DFT results

- Si(111) with a monolayer of H in on-top sites (one per top-layer Si), recoil ejection of SiH from the surface, one trajectory following a 10.3 eV kick to the entire SiH group, 50° from the outward normal at a random open azimuth, 3 Si-Si bonds to the surface, Si 1.50 Å beneath the uppermost atom, cell area 1.15 nm², 0 K: r2SCAN molecular dynamics displacement of the most displaced slab atom as the departing SiH clears the surface 0.57 Å